DFT results

crystal	case	theory	remark	shortest edge of the pseudocubic cell [Å]	middle edge of the pseudocubic cell [Å]	longest edge of the pseudocubic cell [Å]
antipolar o-ZrO2 (Pbca) with 6.25% La cation substitution compensated by 1.56% vacancies on the O sublattice	clamped to the polar phase's (001) plane at +2% biaxial strain, in its own lowest orientation, one quasi-random Zr30La2O63 cell	r2SCAN+rVV10	not checked against measurements	4.985	5.188	5.406
tetragonal (P42/nmc) HfO2 with Lu on 6.25% of the cation sites and compensating vacancies on 1.56% of the O sites	clamped to the polar phase's (001) plane at +2% biaxial strain, in its own lowest orientation, one quasi-random Hf30Lu2O63 cell	DFT-PBEsol	not checked against measurements; the tetragonal cell is distorted, and is tetragonal only on average	5.070	5.129	5.340